Computed values

Ni_{Al} in rhombohedral AlLaO3 (most stable geometry for each charge state) was studied in r2SCAN (remark: rough, as the host's stress is far from linear; not checked against measurements), where its defect relaxation volume for q = 0 equals 2.4 Å3. Within DD-RSH-CAM, Hf_{Mg} in normal spinel Al2MgO4 (remark: spin-orbit coupling matters here, and is left out; less sure for a partly filled d or f shell; a charge may not be stable; the host's gap may be too wide) is found to have a (1+/0) level relative to the valence band maximum of 8.16 eV, a (1+/0) level's depth below the conduction band minimum of 1.08 eV, a (0/1-) level relative to the valence band maximum of 8.26 eV and a (0/1-) level's depth below the conduction band minimum of 0.98 eV. Within r2SCAN, an In atom (bonded to 5 O; to 6 O without the defect; 2.37 Å from the defect) at an O vacancy holding one H (charge +1; as H on metal; the missing O was bonded to 2 In and 2 Zn; nearest metals Zn at 1.9 Å, Zn at 2.2 Å, In at 2.4 Å, In at 2.4 Å and Zn at 3.1 Å) in indium zinc oxide (amorphous, 1 In per 3 Zn) (remark: such values missed their lab check, which had only other elements; a learned potential made the glass) is found to have an indium-115 quadrupolar coupling C_Q of -308 MHz and a quadrupolar asymmetry of 0.88. The reaction In(SCH3)* + CH3SH(g) → In(SCH3)2* + H* (on O) at a top In atom (originally bonded to 5 O) on bare bixbyite-type In2O3(111) (surface unit cell of 1.78 nm²) was studied in HSE06-D3(BJ)//r2SCAN+rVV10 (remark: not checked against measurements; a state may be metastable), where its reaction energy of the ligand uptake step equals -1.26 eV. (CH3)2NNH2* to N(CH3)2* + NH2* conversion on an acac-precovered Mo(110) surface (2.3 acac per nm²) (1.75 nm² cell, acac: acetylacetonate) was studied in harmonic transition-state theory on optB88-vdW//rev-vdW-DF2 (remark: the same calculation in rev-vdW-DF2 missed its lab check on clean surfaces' barriers; the layer has a lower arrangement that the search missed; any barrier to entering the layer is left out; may be too fast, as any rise to the separated fragments isn't counted), where its log10 of the reactive sticking coefficient at 300 °C, neglecting site blocking by the layer equals 0.0. Within r2SCAN, the Mg_{Ga}–H_{i} pair in zincblende GaP (#216) (charge 0, Cs symmetry, local vibrational mode: the 4th highest of 6, mainly a stretch of P-Mg) (remark: the cell may be too small) is found to have a fraction of the mode's kinetic energy localized on the defect's Mg atom of 0.44, a kinetic energy fraction of the mode localized on a P neighbor at 2.42 Å from the defect Mg of 0.27, a kinetic energy fraction of the mode localized on the larger contributor of the 2 P neighbors at 2.39 Å from the defect Mg of 0.12, a mode KE fraction on one P at 2.39 Å from defect Mg (lower of 2 values) of 0.11 and an angle between ⟨111⟩ and the displacement of the defect Mg atom of 24 °. La_{Hf} in ordered Hf0.5Zr0.5O2 (#7) (total magnetic moment 1 μB for q = 0 and 0 μB for q = -1) was studied in DD-r2SCAN (remark: the same atoms are lower as another defect; such values missed their lab check), where its vertical optical emission energy, conduction band to defect, charge 0 before capture equals 3.78 eV. a single Zn adatom on the W(110) surface was studied in transition-state theory on PBEsol with r2SCAN+rVV10's prefactor (remark: the same calculation in r2SCAN+rVV10 missed its lab check on barriers), where its single-path hopping rate in the most favourable direction at 25 °C equals 2.3e+07 s⁻¹, its single-path hopping rate in the most favourable direction at 100 °C equals 2.2e+08 s⁻¹, its single-path hopping rate in the most favourable direction at 250 °C equals 3.1e+09 s⁻¹ and its single-path hopping rate in the most favourable direction at 400 °C equals 1.3e+10 s⁻¹. An O atom (bonded to 3 In and 1 Zn; 3.92 Å from the defect) at an O vacancy (charge 0; the missing O was bonded to 2 Ga and 1 Zn; nearest metals Ga at 1.3 Å, Zn at 1.9 Å, Ga at 2.7 Å, Zn at 2.8 Å and In at 3.4 Å) in amorphous oxide with a metal composition of In:Ga:Zn = 2:1:2 was studied in r2SCAN (remark: such values missed their lab check; a learned potential made the glass; includes a lasting rearrangement of the glass), where its C_Q(¹⁷O) equals -1.97 MHz and its quadrupolar asymmetry equals 0.77. The band of the O-H stretch of OH bonded to Si (mixed with the O-H stretch of weakly hydrogen-bonded OH bonded to Si; the lower in wavenumber of 2 such; one mode per cell) at the reacting site before the step La-O-H* + HfCl4 → La-O-HfCl3* + HCl (earlier: LaCp3 binds at O-H and loses Cp as CpH, then H2O replaces the grafted group's Cp with OH, releasing CpH (twice)) on (101)-oriented alpha-cristobalite SiO2 with 4.9 Q3 Si-OH surface sites per nm² (1.6 nm² supercell) was studied in rev-vdW-DF2 (remark: other bonds also changed, which the equation doesn't show), where its ⟨d⟩ of the stretching bonds equals 0.976 Å. Within r2SCAN ΔSCF, an In atom (neighbours O at 2.09, 2.17, 2.18, 2.19 and 2.25 Å; nearest metal Ga at 3.06 Å; 3.38 Å from the defect) at interstitial H (charge +1; as a hydroxyl; nearest metals Ga at 2.4 Å, Ga at 2.5 Å, In at 2.6 Å, Ga at 2.7 Å and In at 3.0 Å) in amorphous In-Ga-Zn oxide (In:Ga:Zn = 1:2:1) (remark: not checked against measurements; a learned potential made the glass; without the cell's charged background, about 0.2 eV higher per unit of positive charge) is found to have an In 3d binding energy relative to the average for indium in the defect-free film of 0.67 eV. [MoO(C2H6O7P2)(OH)(H2O)2](aq) (distorted octahedral, doublet, ligand bound by 2 phosphoryl O, protonated at alcohol O and phosphoryl O ×2; ligand, in any protonation state: 1-hydroxyethane-1,1-diphosphonate) was studied in B3LYP-D4/C-PCM with no outer waters, where its harmonic frequency of the highest-energy normal mode equals 3772 1/cm.